Computed values

crystal & space group & system & theory & remark & D(E) averaged from about 0.4 eV below to about 0.4 eV above E$_F$ [states/eV per atom] \\
\hline
La2Au4ZnGa3 & C222 & Zr substituting for La, 1 in 6 & DFT (PBEsol) & - & 0.553 \\
GdSnO & P4/nmm & - & DFT (PBEsol) & doubtful & 0.286 \\
ScNi$_6$Si$_6$ & P-31m, No. 162 & substitutional Co impurity at the Ni site (Co$_{\mathrm{Ni}}$), 1 out of 18 & DFT (PBEsol) & - & 0.553 \\
CaPd6Sn6 & C2/m & Sb substituting for Sn (site 2 of 3), 1 in 12 & HISS & - & 0.304 \\